Simulation summary

According to hybrid DFT (HSE06), AlB2-type vanadium diboride (-1.5% uniaxial strain along [0001]) has a density of states within about 0.2 eV of the Fermi energy of 0.298 states/eV per atom, an average vF of 6.296 10⁵ m/s, an elastic strain energy of 3.012 meV per atom and a uniaxial stress (+ tensile, − compressive) of -8.448 GPa.

At the DFT (r2SCAN) level, AlGa2N2P (P3m1) (+2% biaxial strain in the (11-20) plane) shows a density of states within about 0.2 eV of the Fermi energy of 0.059 states/eV per atom, an isotropically averaged Drude plasma energy of 1.750 eV, a ρ0λ averaged over transport directions of 101.0 10⁻¹⁶ Ω m², an elastic strain energy of 10.08 meV per atom and a mean in-plane normal stress in the tension-positive convention of 5.776 GPa.

According to hybrid DFT (HSE06), V2Ta (P-3m1) (on the lattice of V2W) has a density of states within about 0.2 eV of the Fermi energy of 1.149 states/eV per atom and an average vF of 3.528 10⁵ m/s.

According to DFT (PBEsol), IrO2 (iridium oxide) (P4_2/mnm) (-2.4% biaxial strain in the (110) plane) has a density of states within about 0.2 eV of the Fermi energy of 0.453 states/eV per atom, an isotropically averaged Drude plasma energy of 3.996 eV, a ρ0λ averaged over transport directions of 11.87 10⁻¹⁶ Ω m², an elastic strain energy of 30.10 meV per atom and a mean in-plane normal stress in the tension-positive convention of -19.94 GPa.

According to hybrid DFT (HSE06), MoTaAs2 (Imm2) (-2% biaxial strain in the (100) plane) has a density of states within about 0.2 eV of the Fermi energy of 0.263 states/eV per atom and an average vF of 6.075 10⁵ m/s.

At the DFT (PBEsol) level, Zr2RuSi2 (Immm) (-1% uniaxial strain along [001]) shows a density of states within about 0.2 eV of the Fermi energy of 0.571 states/eV per atom, an elastic strain energy of 1.475 meV per atom and a uniaxial stress (+ tensile, − compressive) of -2.881 GPa.

At the HISS+SOC level, NiTi2La (P4/mmm) shows a density of states within about 0.2 eV of the Fermi energy of 0.899 states/eV per atom.

According to r²SCAN+SOC, InLuY2Mg2 (P-3m1) (+0.75% biaxial strain in the (0001) plane) has a density of states within about 0.2 eV of the Fermi energy of 0.724 states/eV per atom, an elastic strain energy of 1.306 meV per atom and a mean in-plane normal stress in the tension-positive convention of 1.024 GPa.

According to DFT (r2SCAN), Sn2PtCaSi (I4mm) has a density of states within about 0.2 eV of the Fermi energy of 0.241 states/eV per atom, a Hill shear modulus of 27.64 GPa, a VRH Young's modulus of 74.50 GPa, a single-crystal elastic constant C11 of 111.3 GPa, a single-crystal elastic constant C12 of 56.94 GPa and a single-crystal elastic constant C13 of 69.48 GPa.

At the DFT (r2SCAN) level, W3Ta2Mo (P2/m) shows a density of states within about 0.2 eV of the Fermi energy of 0.457 states/eV per atom, an isotropically averaged Drude plasma energy of 6.691 eV and a ρ0λ averaged over transport directions of 9.483 10⁻¹⁶ Ω m².

At the DFT (r2SCAN) level, RhRuHfMg (F-43m) shows a density of states within about 0.2 eV of the Fermi energy of 0.529 states/eV per atom, an average vF of 5.927 10⁵ m/s, an isotropically averaged Drude plasma energy of 5.813 eV and a ρ0λ averaged over transport directions of 9.231 10⁻¹⁶ Ω m².

At the hybrid DFT (HSE06) level, B11 AgTi (+1.6% uniaxial strain along [110]) shows a density of states within about 0.2 eV of the Fermi energy of 0.305 states/eV per atom, an average vF of 4.287 10⁵ m/s, an elastic strain energy of 0.506 meV per atom and a uniaxial stress (+ tensile, − compressive) of 0.960 GPa.